DFT results

Nb₃Mo₂ [No. 139] by DFT-HSE06 => calculated band gap E_g 0.00 eV
In2BP3 [I-4m2], -3.6% biaxial strain in the (001) plane by DFT-r2SCAN => calculated band gap E_g 0.42 eV
NaPtO₆I [No. 149] by DD-RSH-CAM => calculated band gap E_g 5.51 eV
Al₅P₃BiSb [No. 160] by HISS => calculated band gap E_g 0.44 eV
CsRbLi₄AsP [No. 25] by DD-r²SCANH => calculated band gap E_g 1.94 eV
MnCdZnO₃ [No. 164], on the lattice of MgCdZnO3 by DFT-HSE06 (remark: doubtful) => calculated band gap E_g 0.87 eV
S [C2221] by OFR2 => calculated band gap E_g 1.94 eV [experiment: S (native sulfur, Fddd): band gap 2.6 eV (approximate)]
YZrAs₂ [No. 12] by DFT-HSE06 => calculated band gap E_g 0.00 eV
Sc₃ZnAl₂ [No. 123] by r²SCAN+rVV10+SOC => calculated band gap E_g 0.00 eV
Ge₂N₂O [No. 36], -2% uniaxial strain along [010] by BEEF-vdW => calculated band gap E_g 2.60 eV
GaAlAs₂ [No. 156], +1.5% biaxial strain in the (0001) plane by DFT-r2SCAN => calculated band gap E_g 1.00 eV
GaAl3Sb4 [Amm2] by DFT-PBEsol => calculated band gap E_g 0.48 eV
WCl₃ [No. 167] by DFT-HSE06 (remark: doubtful: a missing or small moment may come from starting with too little spin, or none) => calculated band gap E_g 0.00 eV
Mo5Sn [Cmmm], on the lattice of Ta5Sn by DFT-PBEsol => calculated band gap E_g 0.00 eV
MgSnO₃ [No. 63] by DFT-r2SCAN => calculated band gap E_g 2.78 eV [experiment: MgSnO3 (phase not stated): optical gap 3.38 eV (film, direct allowed, spray-deposited from 1:1 Mg:Sn solution, annealed at 500 C, Tauc plot)]
In₅P₂Bi₃ [No. 119] by DFT (LDA) => calculated band gap E_g 0.00 eV
AuCuGa2Te2Se2 [C2] by HISS => calculated band gap E_g 0.85 eV
ScHf₂N₃ [No. 71] by DFT-r2SCAN => calculated band gap E_g 0.00 eV
LiCu₂VSe₄ [No. 111] by mBJ => calculated band gap E_g 1.01 eV
Ca₂Ga₂Se₅ [No. 164], on the lattice of Ca2Al2Se5 by evGW@r²SCAN => calculated band gap E_g 1.66 eV
Ti4Al3 [P6/mmm], +4.5% shear strain between [1-100] and [0001] by DFT-r2SCAN => calculated band gap E_g 0.00 eV
Sc₂S₂Te [No. 71], +4.5% biaxial strain in the (100) plane, other dimensions held by DFT-PBEsol => calculated band gap E_g 0.60 eV
LaLuS2F2 [C2/m] by WC => calculated band gap E_g 2.05 eV
BaIn₂O₂ [No. 141] by DFT-HSE06 => calculated band gap E_g 0.00 eV
InGa₂Sb₃ [No. 36] by PBEsol+D3 => calculated band gap E_g 0.00 eV
Ca₄N₂Se [No. 63] by DD-r²SCANH => calculated band gap E_g 2.19 eV
zincblende GaN by PBE0 => calculated band gap E_g 3.67 eV [experiment: band gap 3.23 eV (cubic, 300 K)]
Sn₂PtS₃Se₃ [No. 8], +2% biaxial strain in the (001) plane, other dimensions held by DFT (LDA) (remark: doubtful: it relaxed to a cell whose proportions differ from the given one's by over 8%) => calculated band gap E_g 0.00 eV
Ag₄S₃O₃ [No. 1] by mBJ => calculated band gap E_g 0.67 eV
AgCu [No. 194], on the lattice of SnCu by M06-SX => calculated band gap E_g 0.00 eV
ZnInGaZrN₄ [No. 6] by DFT-PBEsol => calculated band gap E_g 0.47 eV
InGa₂BSb₄ [No. 6], +1% biaxial strain in the (001) plane by DFT-PBEsol => calculated band gap E_g 0.00 eV